DFT results

* ionizing collision of an electron with a free GaHI molecule producing GaH + I⁺ + 2e: PBE0-D3(BJ)//ωB97X-D3(BJ) (remark: not checked against measurements) thermochemical reaction threshold ΔE(0 K) 12.23 eV
* gas-phase dissociative electron attachment e⁻ + InMe2(OH2) → InMe(OH2) + CH3⁻: PBE0-D3(BJ)//ωB97X-D3(BJ) (remark: not checked against measurements) thermochemical reaction threshold ΔE(0 K) 1.24 eV
* dissociative electron attachment to gas-phase SnH(SiH3) forming SiH3⁻ and SnH: B2GP-PLYP-D3(BJ)//ωB97X-D3(BJ) (remark: not checked against measurements) thermochemical reaction threshold ΔE(0 K) 0.95 eV
* gas-phase ion-pair formation e⁻ + IrCp(CNMe) → Ir(CNMe)⁺ + Cp⁻ + e⁻, CNMe: methyl isocyanide: r²SCAN-D4//ωB97X-D3(BJ) (remark: not checked against measurements; a ground state's spin is unsure) thermochemical reaction threshold ΔE(0 K) 8.95 eV
* gas-phase dissociative electron attachment e⁻ + MoO2(Me-amd) → MoO2⁻ + Me-amd, Me-amd: N,N'-dimethylacetamidinato: ωB97M-V//ωB97X-D3(BJ) (remark: not checked against measurements) thermochemical reaction threshold ΔE(0 K) 3.00 eV
* gas-phase dissociative ionization e⁻ + HfCp2(OMe) → HfCp(OMe)⁺ + Cp + 2 e⁻: B2GP-PLYP-D3(BJ)//ωB97X-D3(BJ) (remark: not checked against measurements) thermochemical reaction threshold ΔE(0 K) 10.35 eV
* gas-phase dissociative electron attachment e⁻ + Zr(NEt2)2 → Zr(NEt2) + NEt2⁻: B2GP-PLYP-D3(BJ)//ωB97X-D3(BJ) (remark: not checked against measurements; a ground state's spin is unsure) thermochemical reaction threshold ΔE(0 K) 3.24 eV
* gas-phase ion-pair formation e⁻ + AlH(OtBu) → AlH⁻ + OtBu⁺ (rearranged) + e⁻: r²SCAN-D4//ωB97X-D3(BJ) (remark: not checked against measurements) thermochemical reaction threshold ΔE(0 K) 9.17 eV
* gas-phase ion-pair formation e⁻ + Ru(dmbd) → Ru⁻ + dmbd⁺ + e⁻, dmbd: 2,3-dimethylbutadiene: ωB97M-V//ωB97X-D3(BJ) (remark: not checked against measurements; unsure, as CCSD(T) disagrees; an atom's spin-orbit lowering may be too small) thermochemical reaction threshold ΔE(0 K) 9.79 eV
* dissociative electron attachment to gas-phase C2H5F forming CH3⁻ and CH2F, parent molecule: fluoroethane: ωB97M-V//ωB97X-D3(BJ) (remark: not checked against measurements) thermochemical reaction threshold ΔE(0 K) 3.89 eV
* gas-phase electron–MoF5Cl collision process yielding the MoF5⁺ fragment ion, a neutral Cl atom and 2 free electrons: ωB97M-V//ωB97X-D3(BJ) (remark: not checked against measurements) thermochemical reaction threshold ΔE(0 K) 12.04 eV
* the gas-phase dissociative electron attachment e⁻ + Mo(CO)4(CNMe) → Mo(CO)4 + CNMe⁻ (as loosely held pieces), CNMe: methyl isocyanide: B2GP-PLYP-D3(BJ)//ωB97X-D3(BJ) (remark: not checked against measurements) thermochemical reaction threshold ΔE(0 K) 2.10 eV
* reaction SiH3(NC4H8)(g) + e⁻ → SiH2(NC4H8)(g) + H⁻(g), ligand: pyrrolidino: PBE0-D3(BJ)//ωB97X-D3(BJ) (remark: not checked against measurements) thermochemical reaction threshold ΔE(0 K) 2.97 eV
* the gas-phase dissociative ionization e⁻ + RhCp(PMe3) → RhCp⁺ + PMe3 + 2 e⁻: ωB97M-V//ωB97X-D3(BJ) (remark: not checked against measurements; a ground state's spin is unsure) thermochemical reaction threshold ΔE(0 K) 8.39 eV
* gas-phase dissociative electron attachment e⁻ + SiCpH2 → SiCpH + H⁻: ωB97M-V//ωB97X-D3(BJ) (remark: not checked against measurements) thermochemical reaction threshold ΔE(0 K) 1.28 eV
* the gas-phase dissociative ionization e⁻ + SiH3(OH) → SiH3 + OH⁺ + 2 e⁻: ωB97M-V//ωB97X-D3(BJ) (remark: not checked against measurements) thermochemical reaction threshold ΔE(0 K) 18.23 eV
* the gas-phase dissociative electron attachment e⁻ + CoCp(OH2) → CoCp⁻ + H2O: r²SCAN-D4//ωB97X-D3(BJ) (remark: not checked against measurements; a structure keeps a stray imaginary mode) thermochemical reaction threshold ΔE(0 K) -0.04 eV
* gas-phase dissociative ionization e⁻ + c-C5HF7 → C5HF6⁺ (SMILES F[C]1C(F)=CC(F)(F)C1(F)F) + F + 2 e⁻, parent molecule: 1,3,3,4,4,5,5-heptafluorocyclopentene: PBE0-D3(BJ)//ωB97X-D3(BJ) thermochemical reaction threshold ΔE(0 K) 13.18 eV
* electron-impact ion-pair formation from gas-phase SiFClBr giving SiFBr⁺ and Cl⁻: B2GP-PLYP-D3(BJ)//ωB97X-D3(BJ) (remark: not checked against measurements) thermochemical reaction threshold ΔE(0 K) 9.01 eV
* the gas-phase dissociative ionization e⁻ + C2F5COF → CF3CF2CO⁺ + F + 2 e⁻, parent molecule: pentafluoropropionyl fluoride: r²SCAN-D4//ωB97X-D3(BJ) thermochemical reaction threshold ΔE(0 K) 13.69 eV
* gas-phase electron-impact dissociative ionization e + SiO(OH) → SiO⁺ + OH + 2e: B2GP-PLYP-D3(BJ)//ωB97X-D3(BJ) (remark: not checked against measurements) thermochemical reaction threshold ΔE(0 K) 14.22 eV
* the gas-phase dissociative electron attachment e⁻ + WF2(OH) → WF2 + OH⁻: r²SCAN-D4//ωB97X-D3(BJ) (remark: not checked against measurements; a ground state's spin is unsure) thermochemical reaction threshold ΔE(0 K) 3.13 eV
* ionizing collision of an electron with a free AlH2 molecule producing AlH + H⁺ + 2e: CCSD(T)//ωB97X-D3(BJ) (remark: not checked against measurements) thermochemical reaction threshold ΔE(0 K) 15.63 eV
* gas-phase dissociative electron attachment e⁻ + In(vinyl) → In + C2H3⁻: ωB97M-V//ωB97X-D3(BJ) (remark: not checked against measurements) thermochemical reaction threshold ΔE(0 K) 1.88 eV
* gas-phase dissociative electron attachment e⁻ + RuCp(CO) → Ru(CO) + Cp⁻: CCSD(T)//ωB97X-D3(BJ) (remark: not checked against measurements; some of this molecule's thresholds have a large triples correction) thermochemical reaction threshold ΔE(0 K) 2.02 eV
* gas-phase electron–SbO2Cl collision process yielding the SbO2⁺ fragment ion, a neutral Cl atom and 2 free electrons: B2GP-PLYP-D3(BJ)//ωB97X-D3(BJ) (remark: not checked against measurements; a ground state's spin is unsure) thermochemical reaction threshold ΔE(0 K) 12.85 eV
* the gas-phase dissociative electron attachment e⁻ + CoCp(CO)(NH3) → Co(CO)(NH3) + Cp⁻: ωB97M-V//ωB97X-D3(BJ) (remark: not checked against measurements; the double hybrid and the other functionals disagree; a ground state's spin is unsure) thermochemical reaction threshold ΔE(0 K) 1.06 eV
* gas-phase ion-pair formation e⁻ + Cu(acac)(PF3) → Cu(PF3)⁺ + acac⁻ + e⁻, acac: acetylacetonato: ωB97M-V//ωB97X-D3(BJ) (remark: not checked against measurements) thermochemical reaction threshold ΔE(0 K) 8.12 eV
* electron-impact ion-pair formation from gas-phase ReO3(OH) giving ReO2(OH)⁺ and O⁻: B2GP-PLYP-D3(BJ)//ωB97X-D3(BJ) (remark: not checked against measurements) thermochemical reaction threshold ΔE(0 K) 14.09 eV
* gas-phase ion-pair formation e⁻ + SnCl3(OiPr) → SnCl3⁻ + OiPr⁺ (rearranged) + e⁻: r²SCAN-D4//ωB97X-D3(BJ) (remark: not checked against measurements) thermochemical reaction threshold ΔE(0 K) 4.63 eV
* the gas-phase dissociative electron attachment e⁻ + W(NH2) → W⁻ + NH2: B2GP-PLYP-D3(BJ)//ωB97X-D3(BJ) (remark: not checked against measurements; a ground state's spin is unsure) thermochemical reaction threshold ΔE(0 K) 2.95 eV
* polar dissociation of an isolated HfCl3(NCO) molecule to HfCl3⁺ and NCO⁻ by electron impact: ωB97M-V//ωB97X-D3(BJ) (remark: not checked against measurements) thermochemical reaction threshold ΔE(0 K) 9.72 eV